Task: estimate the HSE06 result for V_O near the Al2O3/GaN(0001) interface (depth 3.1 Å in a-Al2O3 from interface 1 with the Ga face (0001) of GaN, site with 3 Al neighbours) (remark: one site in one model; a metastable level; not converged with the cell's size; a lower structure may be missing; this method missed its lab check).
Answer: transition level above valence band of GaN (+2/+1) 2.88 eV, transition level below conduction band of GaN (+2/+1) 0.33 eV, transition level above valence band of amorphous Al2O3 (+2/+1) 3.63 eV and transition level below conduction band of amorphous Al2O3 (+2/+1) 1.81 eV

Q: What does HSE06 give for the H interstitial at Si3N4/polar GaN interfaces (0.0 Å into the amorphous Si3N4 from interface 2, the N face, (000-1), of GaN against Si3N4, bonded to 1 N at charge +1, bonded to 1 N at charge -1) (remark: one site in one model; a metastable level; the H stays a proton, with its electrons on the stack's own atoms; this method missed its lab check)?
A: The transition level above valence band of GaN (0/-1) is 0.73 eV, the transition level below conduction band of GaN (0/-1) is 2.48 eV, the transition level above valence band of amorphous Si3N4 (0/-1) is 0.44 eV and the transition level below conduction band of amorphous Si3N4 (0/-1) is 4.00 eV.

Q: What does HSE06 give for V_N near the SiO2/GaN(1-100) interface (3.4 Å into the GaN from interface 2, site bonded to 4 Ga) (remark: one site in one model; this method missed its lab check)?
A: The transition level above valence band of GaN (+3/+1) is 0.56 eV, the transition level below conduction band of GaN (+3/+1) is 2.65 eV, the transition level above valence band of amorphous SiO2 (+3/+1) is 1.83 eV, the transition level below conduction band of amorphous SiO2 (+3/+1) is 5.64 eV, the transition level above valence band of GaN (+1/0) is 2.94 eV and the transition level below conduction band of GaN (+1/0) is 0.27 eV.

Task: estimate the TASK result for interstitial H near the interface of pseudomorphic Al0.25Ga0.75N on GaN(0001) (5.0 Å into the Al0.25Ga0.75N from interface 1, the Ga face, (0001), of GaN against Al0.25Ga0.75N, bonded to 1 Ga + 1 N at charge +1, bonded to 1 Al + 2 Ga at charge -1) (remark: one site in one model; a metastable level in HSE06; the same calculation in HSE06 missed its lab check).
Answer: transition level above valence band of GaN (0/-1) 1.41 eV